{"formula": "monoclinic Hf2PtS2Se4", "sg": "Cm, No. 8", "case": "uniaxially strained by -2% along [001]", "xc": "evGW0@r2SCAN", "calculated E_gap [eV]": 1.75}
{"formula": "La4BiS7", "sg": "P-4m2", "case": "at 3 GPa", "xc": "HSE06 hybrid DFT", "calculated E_gap [eV]": 0.00}
{"formula": "triclinic C15H10O2", "sg": "P-1, No. 2", "xc": "HSE06+D3(BJ)", "calculated E_gap [eV]": 2.53}
{"formula": "Ti5WMn4", "sg": "P4/mmm", "case": "at 4 GPa", "xc": "sX-LDA", "calculated E_gap [eV]": 0.00}
{"formula": "tetragonal Pb2MgSSe2", "sg": "I4mm, No. 107", "xc": "HSE06 hybrid DFT", "calculated E_gap [eV]": 1.46}
{"formula": "monoclinic C6H6S6", "sg": "P21/c, No. 14", "xc": "r2SCANh", "calculated E_gap [eV]": 3.38}
{"formula": "SnB2TiO6", "sg": "R-3", "xc": "r2SCAN0", "calculated E_gap [eV]": 4.09}
{"formula": "cubic LiZrPdGa intermetallic", "sg": "P-43m, No. 215", "xc": "AM05", "calculated E_gap [eV]": 0.00}